Calculated properties

Compound & System & Functional & Remark & Quadrupole coupling eQVzz/h of ⁹¹Zr [MHz] \\
\hline
m-zirconium(IV) oxide & C-N pair (C_O–N_O), charge 0, spin 1/2, on the O site with 4 Zr at a mean 2.21 Å and the O site with 3 Zr at a mean 2.09 Å, about C1 symmetry, nucleus: Zr with 6 O at 2.07 to 2.31 Å and 1 C at 2.41 Å, 3.69 Å from the atom with the most spin & PBEsol on HSE06 geometries & this charge is never the stable one; the sign means little, as η is near 1 & -33.9 \\